DFT results

compound & symmetry & case & theory & density of states within about 0.4 eV of the Fermi energy [states/eV per atom] \\
\hline
TiAg3Zn12 & P4/mmm & Au substitutional on Ag (site 1 of 2), sublattice concentration 1/6 & HSE06 hybrid DFT & 0.245 \\
TiMoS3Te & P3m1 & - & DFT-LDA & 0.411 \\